Computed values

Within DFT (LDA), SnSTe in Cm, #8 is found to have a near-Fermi-level density of states (DOS, window half-width ≈ 0.4 eV) of 0.287 states/eV per atom.